{"compound": "tetragonal Hf3ZrC2N2", "space_group": "#99", "method": "DFT-PBEsol", "cell volume per atom [Å3/atom]": 11.9}